DFT results

Within HSE06 on r2SCAN+rVV10 geometries, polar orthorhombic (Pca21) ZrO2 (clamped to the polar phase's (111) plane at -2% biaxial strain, in its own lowest orientation) (remark: not checked against measurements) is found to have a calculated bandgap of 5.57 eV.